Simulation summary

| Crystal | Space group | Case | Functional | Remark | γ_surf [J/m^2] |
|---|---|---|---|---|---|
| orthorhombic In2CuCa(010) slab | Cmcm | 5.3 Å thick | LDA | - | 0.97 |
| tetragonal WHfO4(110) slab | I4_1md | 4.8 Å thick | WC | doubtful: it includes the strain energy of another functional's geometry | 1.62 |
| hexagonal ordered ScP0.5As0.5(11-20) slab | P6_3/mmc | 5.6 Å thick | r2SCAN | - | 1.54 |
| HfZrVN3 | Imm2 | (010) surface, 8.9 Å film | HSE06 | doubtful: it includes the strain energy of another functional's geometry | 1.52 |
| Cu7Al | R-3m | (11-20) surface, 6.4 Å film | PBEsol | - | 1.67 |
| monoclinic ZnCsBr3(001) slab | C2/m | 17.4 Å thick | PBEsol | - | 0.05 |
| rhombohedral Al4Cu2Fe(0001) slab | R-3m | 13.2 Å thick | PBEsol+SOC | doubtful | 1.61 |
| monoclinic Co2Ge3O8(100) slab | C2/m | 14.3 Å thick | r2SCAN | doubtful: the cells may be in different spin or electronic states, so their differences needn't come from the stated change | 0.71 |
| SnSi6C | Cm | (010) surface, 7.3 Å film | rev-vdW-DF2 | doubtful: it includes the strain energy of another functional's geometry | 1.15 |
| tetragonal Ta4HfSi3(101) slab | I4/mcm | 11.3 Å thick | HSE12s | doubtful: it includes the strain energy of another functional's geometry | 2.10 |
| monoclinic IrRb2O2F4(110) slab | C2/m | 15.5 Å thick | r2SCAN | - | 0.25 |
| cubic RuMnNbTi(110) slab | F-43m | 6.5 Å thick | LDA | doubtful: it includes the strain energy of another functional's geometry | 3.12 |
| orthorhombic SnPd2Ca(010) slab | Pmmn | 10.2 Å thick | PET-MAD-S 1.6 (machine-learned potential) | - | 1.20 |
| BaAuGe | P-6m2 | (11-20) surface, 8.9 Å film | PET-OMat-S (machine-learned potential) | - | 0.62 |
| TiWB2 | Pmc21 | (010) surface, 9.0 Å film | r2SCAN+SOC | - | 4.13 |
| tetragonal chromium monosilicide (CrSi) | P4/nmm | (110)-oriented surface, 10.6 Å thick | HISS | doubtful: it includes the strain energy of another functional's geometry | 2.32 |